Computed values

1. substitutional P on Si site 1 (3 Ti and 2 Si neighbors) in the film of the amorphous Ti0.50Si0.50/Si contact (sample 7): r2SCAN (VASP, relaxed) impurity segregation energy from the bulk -0.99 eV, change in electron Schottky barrier height -0.02 eV, excess volume introduced by the dopant 0.224 Å³
2. substitutional P on Si site 1 (2 Ti, 1 Ge and 3 Si neighbors) in plane 1 of the amorphous Ti0.50(Si,Ge)0.50/Si0.5Ge0.5 interface (sample 4): r2SCAN (our DFT code, unrelaxed, k points: 4) impurity segregation energy from the bulk -0.67 eV, change in electron Schottky barrier height -0.099 eV
3. B dopant occupying Si site 2 in plane 2 of an amorphous Ti0.50Si0.50 contact to Si (1 Ti and 4 Si nearest neighbors, sample 26): r2SCAN (VASP, unrelaxed, k points: 2) impurity segregation energy from the bulk -0.96 eV, change in electron Schottky barrier height 0.160 eV
4. substitutional Ga on Si site 1 (1 Ge and 3 Si neighbors) in layer 2 of the a-Ti0.62(Si,Ge)0.38/Si0.5Ge0.5 interface (sample 3): r2SCAN (VASP, relaxed, k points: 4) impurity segregation energy from the bulk -0.32 eV, change in electron Schottky barrier height 0.093 eV, excess volume introduced by the dopant 0.806 Å³
5. Ga for Si in plane 5 (site 3, with 4 Si as neighbours) at a contact of amorphous Ti0.50Si0.50 on Si, wide sample 3: HSE06 (VASP, unrelaxed, spin: True) impurity segregation energy from the bulk -0.98 eV, change in electron Schottky barrier height 0.447 eV
6. As for Si in plane 1 (site 1, with 2 Ge and 2 Si as neighbours) at a contact of amorphous Ti0.33(Si,Ge)0.67 on Si0.5Ge0.5, sample 2: r2SCAN (VASP, unrelaxed) impurity segregation energy from the bulk -0.93 eV, change in electron Schottky barrier height -0.300 eV
7. B-doped a-Ti0.33(Si,Ge)0.67/Si0.5Ge0.5 junction (dopant in place of Ge at film site 1, adjacent to 1 Ti and 4 Ge, sample 2): HSE06 with spin–orbit coupling impurity segregation energy from the bulk -0.07 eV, change in electron Schottky barrier height 0.117 eV
8. As_Si in the film at the a-Ti0.50Si0.50/Si interface (wide sample 5, site 11, coordination: 4 Ti, 3 Si): HSE06 (VASP, unrelaxed) impurity segregation energy from the bulk -0.42 eV, change in electron Schottky barrier height -0.008 eV